Crystal & System & Theory & Remark & Result \\
\hline
Ni(CH2CHCH2)2 adsorbed on Ni-terminated δ-Ni2Si(100) (axes b < a < c) precovered with 13.4 Si per nm² & 1.05 nm² cell & rev-vdW-DF2 & this method missed its lab check on clean surfaces; the surface itself rearranges & adsorption energy ΔE$_{ads}$ (exothermic negative) -2.93 eV \\
decomposition of adsorbed SiH$_{2}$I$_{2}$ to adsorbed SiH$_{2}$I and adsorbed I on silicon-terminated tetragonal MoSi$_{2}$(112) with 5.6 preadsorbed iodine atoms per square nanometer & A = 1.24 nm² & harmonic transition-state theory on r²SCAN+rVV10//rev-vdW-DF2 & the same calculation in rev-vdW-DF2 missed its lab check on clean surfaces' barriers; the surface itself rearranges; the barrier may be far too high, as the path may not begin at the reactant's lowest pose; the layer rearranges into a higher form than its reference, and a lower one may exist; the search may have missed a lower arrangement of the layer & log10 k$_{f}$(200 °C) in s⁻¹ -2.3; log10 k$_{f}$(300 °C) in s⁻¹ 0.3; log10 k$_{f}$(400 °C) in s⁻¹ 2.1 \\
gallium interstitial in amorphous Ti$_{47}$N$_{33}$O$_{20}$ & inserted into the largest voids, then relaxed, average over sites & RPBE on r²SCAN geometries & the same calculation in r2SCAN missed its lab check; a learned potential made the glass; the glass settled further at some sites; some hops end in hardly any well; single hops understate the barrier to diffusion & single-hop diffusion barrier, easiest hop 0.90 eV; E$_{sol}$ at the TS of the minimum-barrier hop (vs. bulk Ga) 2.61 eV \\
(101)-oriented alpha-cristobalite SiO$_{2}$ with 4.9 Q3 Si-OH surface sites per nm² & band of the Si-O stretch of OH bonded to Si (the lower in wavenumber of 2 such; 3 modes per cell) at the reacting site after the step Ge-O-H* + HfCl4 → Ge-O-HfCl3* + HCl (earlier: GeCl4 binds at O-H and loses Cl as HCl, then H2O replaces the grafted group's Cl with OH, releasing HCl (three times)), simulation cell of 1.6 nm² & GGA-PBEsol & not checked against measurements; the product may have lower forms & surface-normal component of the infrared intensity per cell 220 km/mol \\
Be_Ta substitutional defect in amorphous TaB$_{2}$ & site-averaged & PBEsol on r²SCAN geometries & not checked against measurements; a learned potential made the glass; some hops differ from the host atom's; only 2 sites gave a value; sites were chosen for an easy hop of the host's atom & binding energy to a neighboring Ta vacancy (positive = attractive) -0.23 eV \\
interstitial O near the SiO$_{2}$/Si$_{0.75}$Ge$_{0.25}$(001) interface, with Si$_{0.75}$Ge$_{0.25}$ strained to match Si & 0.8 Å into Si$_{0.75}$Ge$_{0.25}$ from interface 2, Si coordination 2 (charge 0) and 2 (charge -2) & TASK & one site in one model; a metastable level in HSE06; its rebonding leaves an atom further out short of a bond; the same calculation in HSE06 missed its lab check & defect transition level (-1/-2) above E$_{V}$ of Si$_{0.75}$Ge$_{0.25}$ 0.30 eV \\
abstraction SiCl(CH$_{3}$)$_{3}$(g) + OH(g) → SiCl(CH$_{2}$)(CH$_{3}$)$_{2}$(g) + H$_{2}$O(g) & - & PBE0-D3(BJ)//ωB97X-D3(BJ) & the same calculation in ωB97M-V missed its lab check on activation energies & activation enthalpy at 298 K relative to the separated reactants on the doublet surface -14.3 kJ mol⁻¹ \\
atomic O on the N-terminated ε-TaN(10-11) surface & 4 O* per cell, areal density 4.8 nm⁻², weakest-binding O at its minimum-energy site, other O* staying adsorbed & rev-vdW-DF2 & - & O local vibrational mode (LVM) frequency, lowest of three, host frozen 337 cm⁻¹; wavenumber ν̃ of the second highest of three localised oxygen vibrations in a static lattice 519 cm⁻¹; highest of the three vibrational frequencies of O (host atoms fixed) 546 cm⁻¹ \\